{"compound": "am-Al₂O₃ with 7.2 F per nm² of surface", "system": "top Al atom (originally bonded to 2 O and 2 F) carrying 1 Cl (the surface has 1 F fewer), 1.11 nm² surface cell", "method": "r2SCAN+rVV10", "remark": "one patch of a glass that a learned potential made; the surface is metastable, as it has a lower form", "atomic charge of Al from Bader analysis [e]": 2.56, "displacement of the Al atom toward the vacuum [Å]": 0.02, "shortest bond distance from the Al atom to the surface [Å]": 1.75, "remaining back-bond count of the Al atom to the surface": 3}